Task: estimate the r2SCAN meta-GGA result for the Ti-terminated rock-salt TiN(111) / C11b MoSi2(110) junction (listed from the bottom up, matched at 7:3 surface cells, strained by up to 0.6%, each crystal's close-packed rows turned from the last one's by 19°) (remark: an idealized interface).
Answer: net QTAIM charge per unit area of the lower TiN 6.2 e/nm² and net Bader charge per unit area of the upper MoSi₂ -6.2 e/nm²

Q: What does r2SCAN meta-GGA give for the Ti-terminated rock-salt TiN(111) / hcp Ru(0001) junction (bottom-up sequence, lattice matching 7:9 (surface cells), largest strain 1.2%, in-plane rotation of close-packed rows 19° per successive crystal) (remark: an idealized interface)?
A: The net QTAIM charge per unit area of the lower TiN is 7.3 e/nm² and the net Bader charge per unit area of the upper Ru is -7.3 e/nm².